DFT results

Q: What does DFT-r2SCAN give for a Zn atom (bonded to 4 O at 1.86 to 2.12 Å) in In-Ga-Zn oxide (amorphous, 1:1:4 metal atomic ratio) (melt-quench model no. 2, without defects) (remark: such values missed their lab check; a learned potential made the glass)?
A: The electric quadrupole interaction constant C_Q(⁶⁷Zn) is 34.2 MHz and the asymmetry ηQ of the quadrupole coupling tensor is 0.67.

Task: estimate the HSE06 on r2SCAN geometries result for a Zn atom (bonded to 4 O; 2.61 Å from the defect) at interstitial H (charge -1; as a hydroxyl; nearest metals Zn at 2.4 Å, Zn at 2.6 Å, In at 2.8 Å, In at 2.8 Å and In at 2.9 Å) in non-crystalline InGaZnO4 (remark: such values missed their lab check; a learned potential made the glass; it may ionize in a larger cell; metals trap two of the electrons, and in HSE06 such forms are almost never as stable as charge +1).
Answer: electric quadrupole interaction constant C_Q(⁶⁷Zn) 21.1 MHz

Task: estimate the LAK on r2SCAN geometries result for a Zn atom (neighbours O at 1.93, 1.94, 1.97 and 2.07 Å; nearest metal Zn at 2.87 Å; 2.25 Å from the defect) at interstitial H (charge +1; as a hydroxyl; nearest metals Zn at 2.2 Å, Zn at 2.5 Å, Zn at 2.5 Å, In at 2.7 Å and Zn at 3.1 Å) in In-Ga-Zn oxide (amorphous, 1:1:2 metal atomic ratio) (remark: such values missed their lab check; a learned potential made the glass).
Answer: electric quadrupole interaction constant C_Q(⁶⁷Zn) 15.0 MHz and asymmetry ηQ of the quadrupole coupling tensor 0.65

Task: estimate the LAK on r2SCAN geometries result for a Zn atom (bonded to 5 O; 3.36 Å from the defect) at an O vacancy holding one H (charge +1; as H on metal; the missing O was bonded to 2 In and 1 Zn; nearest metals In at 1.8 Å, Zn at 1.9 Å, In at 2.1 Å, In at 3.3 Å and Zn at 3.4 Å) in amorphous In-Ga-Zn oxide (In:Ga:Zn = 3:1:1) (remark: such values missed their lab check; a learned potential made the glass; includes a lasting rearrangement of the glass).
Answer: electric quadrupole interaction constant C_Q(⁶⁷Zn) -14.0 MHz

Task: estimate the LAK on r2SCAN geometries result for a Zn atom (bonded to 4 O; 3.35 Å from the defect) at an O vacancy (charge +2; the missing O was bonded to 2 In and 2 Zn; nearest metals In at 2.2 Å, Zn at 2.3 Å, Zn at 2.4 Å, In at 2.6 Å and Zn at 3.4 Å) in amorphous In-Zn mixed oxide with a molar In-to-Zn ratio of 1:2 (remark: such values missed their lab check; a learned potential made the glass; includes a lasting rearrangement of the glass).
Answer: electric quadrupole interaction constant C_Q(⁶⁷Zn) 24.1 MHz

Q: What does DFT-r2SCAN give for a Zn atom (bonded to 4 O; to 5 O without the defect; 2.38 Å from the defect) at an O vacancy holding two H (charge +2; as one H on metal and a hydroxyl; the missing O was bonded to 1 In and 3 Zn; nearest metals Zn at 1.8 Å, In at 2.0 Å, Zn at 2.4 Å, Zn at 2.4 Å and In at 3.6 Å) in In-Ga-Zn oxide (amorphous, 5:1:6 metal atomic ratio) (remark: such values missed their lab check; a learned potential made the glass; includes a lasting rearrangement of the glass)?
A: The electric quadrupole interaction constant C_Q(⁶⁷Zn) is 26.0 MHz and the asymmetry ηQ of the quadrupole coupling tensor is 0.86.

Q: What does DFT-r2SCAN give for a Zn atom (bonded to 4 O; 2.92 Å from the defect) at interstitial H (charge +1; as a hydroxyl; nearest metals Zn at 2.5 Å, Zn at 2.7 Å, In at 2.7 Å, Zn at 2.7 Å and Ga at 2.8 Å) in In-Ga-Zn oxide (amorphous, 1:3:6 metal atomic ratio) (remark: such values missed their lab check; a learned potential made the glass; includes a lasting rearrangement of the glass)?
A: The electric quadrupole interaction constant C_Q(⁶⁷Zn) is 21.3 MHz and the asymmetry ηQ of the quadrupole coupling tensor is 0.66.

Q: What does HSE06 on r2SCAN geometries give for a Zn atom (bonded to 4 O at 1.92 to 2.15 Å) in amorphous In-Ga-Zn oxide (In:Ga:Zn = 4:2:3) (defect-free, quenched sample 4) (remark: such values missed their lab check; a learned potential made the glass)?
A: The electric quadrupole interaction constant C_Q(⁶⁷Zn) is -27.9 MHz.

Task: estimate the HSE06 on r2SCAN geometries result for a Zn atom (bonded to 3 O; to 4 O without the defect; 2.89 Å from the defect) at interstitial H (charge -1; as H on metal; nearest metals Ga at 1.5 Å, Zn at 2.2 Å, Zn at 2.3 Å, Zn at 2.9 Å and Zn at 3.4 Å) in amorphous Ga-Zn oxide (Ga:Zn = 1:2) (remark: such values missed their lab check; a learned potential made the glass; usually not the lowest form at this charge).
Answer: electric quadrupole interaction constant C_Q(⁶⁷Zn) 46.6 MHz

Q: What does LAK on r2SCAN geometries give for a Zn atom (bonded to 4 O at 1.92 to 2.03 Å) in amorphous In-Ga-Zn oxide (In:Ga:Zn = 2:2:1) (defect-free, quenched sample 8) (remark: such values missed their lab check; a learned potential made the glass)?
A: The electric quadrupole interaction constant C_Q(⁶⁷Zn) is 16.2 MHz.

Task: estimate the LAK on r2SCAN geometries result for a Zn atom (bonded to 4 O; 2.69 Å from the defect) at interstitial H (charge -1; as a hydroxyl; nearest metals Ga at 2.4 Å, In at 2.5 Å, In at 2.6 Å, Zn at 2.7 Å and In at 3.0 Å) in In-Ga-Zn oxide (amorphous, 2:1:1 metal atomic ratio) (remark: such values missed their lab check; a learned potential made the glass; it may ionize in a larger cell; metals trap two of the electrons, and in HSE06 such forms are almost never as stable as charge +1; the sign means little, as η is near 1).
Answer: electric quadrupole interaction constant C_Q(⁶⁷Zn) 26.1 MHz

Task: estimate the DFT-r2SCAN result for a Zn atom (bonded to 4 O; 3.74 Å from the defect) at an O vacancy holding one H (charge +1; as H on metal; the missing O was bonded to 1 In and 2 Zn; nearest metals Zn at 2.0 Å, Zn at 2.2 Å, In at 2.5 Å, Zn at 3.0 Å and In at 3.1 Å) in In-Ga-Zn oxide (amorphous, 2:1:3 metal atomic ratio) (remark: such values missed their lab check; a learned potential made the glass).
Answer: electric quadrupole interaction constant C_Q(⁶⁷Zn) 12.2 MHz and asymmetry ηQ of the quadrupole coupling tensor 0.80

Q: What does DFT-r2SCAN give for a Zn atom (neighbours O at 1.91, 2.01 and 2.05 Å; H at 1.67 Å; nearest metal Zn at 2.66 Å; 1.67 Å from the defect) at an O vacancy holding one H (charge -1; as H on metal; the missing O was bonded to 2 In and 2 Zn; nearest metals In at 1.3 Å, In at 1.7 Å, In at 2.8 Å, Zn at 3.8 Å and Ga at 3.8 Å) in In-Ga-Zn oxide (amorphous, 3:1:2 metal atomic ratio) (remark: such values missed their lab check; a learned potential made the glass; metals trap two of the electrons, and in HSE06 such forms are almost never as stable as charge +1; the sign means little, as η is near 1)?
A: The electric quadrupole interaction constant C_Q(⁶⁷Zn) is -21.6 MHz and the asymmetry ηQ of the quadrupole coupling tensor is 0.95.

Task: estimate the r2SCAN with semicore states result for a Zn atom (bonded to 4 O at 1.88 to 2.08 Å) in amorphous Ga-Zn oxide (Ga:Zn = 1:1) (defect-free, quenched sample 1) (remark: such values missed their lab check; a learned potential made the glass).
Answer: electric quadrupole interaction constant C_Q(⁶⁷Zn) 39.0 MHz

Q: What does LAK on r2SCAN geometries give for a Zn atom (bonded to 4 O; 2.60 Å from the defect) at interstitial H (charge -1; as a hydroxyl; nearest metals Zn at 2.4 Å, Zn at 2.5 Å, Zn at 2.6 Å, Zn at 2.6 Å and Zn at 2.7 Å) in amorphous In-Zn mixed oxide with a molar In-to-Zn ratio of 1:3 (remark: such values missed their lab check; a learned potential made the glass; it may ionize in a larger cell; metals trap two of the electrons, and in HSE06 such forms are almost never as stable as charge +1)?
A: The electric quadrupole interaction constant C_Q(⁶⁷Zn) is 22.2 MHz.

Task: estimate the LAK on r2SCAN geometries result for a Zn atom (bonded to 4 O; 3.64 Å from the defect) at interstitial H (charge -1; as H on metal; nearest metals Zn at 1.6 Å, Zn at 1.7 Å, Zn at 3.2 Å, Zn at 3.2 Å and Zn at 3.2 Å) in amorphous Ga-Zn oxide (Ga:Zn = 1:5) (remark: such values missed their lab check; a learned potential made the glass; usually not the lowest form at this charge).
Answer: electric quadrupole interaction constant C_Q(⁶⁷Zn) -20.3 MHz

Task: estimate the r2SCAN with semicore states result for a Zn atom (bonded to 6 O at 2.00 to 2.49 Å) in In-Ga-Zn oxide (amorphous, 2:1:2 metal atomic ratio) (melt-quench model no. 3, without defects) (remark: such values missed their lab check; a learned potential made the glass).
Answer: electric quadrupole interaction constant C_Q(⁶⁷Zn) 14.0 MHz

Q: What does DFT-r2SCAN give for a Zn atom (bonded to 4 O at 1.89 to 2.10 Å) in amorphous In-Ga-Zn oxide (In:Ga:Zn = 5:1:3) (defect-free, quenched sample 4) (remark: such values missed their lab check; a learned potential made the glass)?
A: The electric quadrupole interaction constant C_Q(⁶⁷Zn) is -26.5 MHz and the asymmetry ηQ of the quadrupole coupling tensor is 0.22.

Task: estimate the LAK on r2SCAN geometries result for a Zn atom (with a share of the trapped electrons; neighbours O at 1.92, 1.94 and 1.98 Å; nearest metal Zn at 2.69 Å; 2.18 Å from the defect) at an O vacancy (charge 0; the missing O was bonded to 3 In and 2 Zn; nearest metals In at 1.5 Å, Zn at 2.2 Å, Zn at 2.3 Å, In at 2.6 Å and In at 2.6 Å) in amorphous In-Zn mixed oxide with a molar In-to-Zn ratio of 1:5 (remark: such values missed their lab check; a learned potential made the glass; the sign means little, as η is near 1).
Answer: electric quadrupole interaction constant C_Q(⁶⁷Zn) 16.6 MHz and asymmetry ηQ of the quadrupole coupling tensor 0.88

Task: estimate the LAK on r2SCAN geometries result for a Zn atom (bonded to 5 O at 2.00 to 2.12 Å) in In-Ga-Zn oxide (amorphous, 1:3:2 metal atomic ratio) (melt-quench model no. 4, without defects) (remark: such values missed their lab check; a learned potential made the glass).
Answer: electric quadrupole interaction constant C_Q(⁶⁷Zn) -15.8 MHz